Computed values

Q: What does r2SCAN give for an O atom (bonded to 2 In, 1 Ga and 1 Zn; 3.02 Å from the defect) at an O vacancy holding one H (charge +1; as H on metal; the missing O was bonded to 2 In and 1 Ga; nearest metals Ga at 1.9 Å, In at 2.0 Å, In at 2.4 Å, Ga at 3.3 Å and Zn at 3.4 Å) in a-InGaZnO₄ (cooling rate 3 K/ps) (remark: such values missed their lab check; a learned potential made the glass)?
A: The oxygen-17 quadrupolar coupling C_Q is -2.62 MHz and the electric field gradient asymmetry parameter is 0.88.